## bare TiN(100) slab, reaction benzaldehyde → C7H5O* + H* (by C-H scission, with the H going to the surface's N), 1.16 nm² supercell
r²SCAN+rVV10 results
H–N bond length of the newly formed bond in the product: 1.05 Å

## amorphous Si3N4 with 4.3 NH2 and 4.3 NH per nm², carrying the product of N-H* + Ru(C6H6)(chd) → N-Ru(C6H6)(chd·H)*, reaction Ru(C6H6)(chd·H)* + H2 → RuH(C6H6)(chd·H)* + H* (with that H on an atom that held the fragment), 1.16 nm² supercell
r²SCAN+rVV10 results
remark: its edge-sharing tetrahedra may be unusually reactive; one patch of a glass that a learned potential made; the precursor's own reaction is doubtful; the slab has a lower form
H–N bond length of the newly formed bond in the product: 1.02 Å
Ru–H bond length of the newly formed bond in the product: 1.59 Å